DFT results

We ran DFT-HSE06 on Nb₂PbO₆ (space group C2/c, monoclinic) and found that its calculated least direct gap is 4.01 eV.

When NdCs₃Sb₂O₆ (space group P-3m1, trigonal) is calculated with PBEsol, with HSE06's band energies, the weighted electron mobility, the mobility times the density-of-states mass to the power 3/2 is 27 cm²/(V s) and the electron mobility along c, where the crystal is tetragonal, trigonal or hexagonal is 1 cm²/(V s).

We ran vdW-DF3-opt2 on CsTa2RuTe3 (space group P21/m) and found that its density is 7.93 g/cm³, its energy above competing phases is 8 meV/atom and its states at Fermi level is 0.30 per eV per atom.

We ran DFT-r2SCAN on Bi₂NbHf (space group Amm2, orthorhombic) and found that its phonon-limited resistivity at 300 K along the best direction is 85.65 μΩ cm.

We ran DFT-HSE06 on BaRb₂GeTe₄ (space group I-42m, tetragonal) and found that its calculated least direct gap is 1.49 eV.

We ran r2SCAN+rVV10 on ZnHg₂BaTe₄ (space group I-42m, tetragonal) and found that its volume is 32.4 Å³ per atom.

We ran DFT-r2SCAN on SnGe₂Si₃ (space group P-3m1, trigonal) and found that its density is 4.15 g/cm³, its energy above competing phases is 87 meV/atom and its cohesive energy is 4.08 eV/atom.

We ran DFT-r2SCAN on MnTcB₂ (space group I4₁md, tetragonal) and found that its energy of formation is -0.45 eV per atom.

When SnO2 (rutile, P42/mnm) is measured, the exciton binding energy is 0.033 eV (single crystal, 1.3 K, Rydberg of series n = 2 to 5, exciton absorption series). We ran the Bethe-Salpeter equation (on r2SCAN's bands) on SnO₂ (space group Fd-3m, cubic) and found that its binding energy of the lowest singlet exciton by the Bethe-Salpeter equation is 0.917 eV, its height of the lowest singlet exciton above the lowest triplet is 264.2 meV, its best-polarised oscillator strength of the first bright exciton is 3.3 per nm³, its total oscillator strength of the first bright exciton is 3.35 per nm³, its separation of the lowest singlet from the first that isn't dark is 418 meV and its height of the first bright exciton above the lowest singlet is 418 meV.

We ran HSEsol on AlGaTc₂Si₂ (space group C2, monoclinic) and found that its volume is 13.1 Å³ per atom.

We ran r2SCAN+rVV10 on the (1 0 0) surface of ordered SiTe₀.₅S₁.₅ (space group P2₁, monoclinic) and found that its surface energy is 0.10 J/m².

When Sn₁₃Ga₁₀Sr₄ (space group I-43m, cubic) is calculated with DFT-PBEsol, the density is 5.78 g/cm³, the energy above competing phases is 90 meV/atom and the states at Fermi level is 0.47 per eV per atom.

We ran DFT-HSE06 on Al₉Mg₅YC₁₀ (space group P1, triclinic) and found that its calculated least direct gap is 2.20 eV, its calculated band gap with spin-orbit coupling is 2.17 eV, its density is 3.22 g/cm³ and its energy above competing phases is 50 meV/atom.

We ran DFT-HSE06 on Be₄Si₁₁H₂₁ (space group P-1, triclinic) and found that its calculated band gap is 3.13 eV.

We ran DFT-r2SCAN on Ti7TaN8 (space group Fm-3m) and found that its net moment is 0.00 μB per atom.

When SnBeP₂ (space group P-4m2, tetragonal) is calculated with DFT-r2SCAN, the shear modulus is 53 GPa and the Young's modulus is 131 GPa.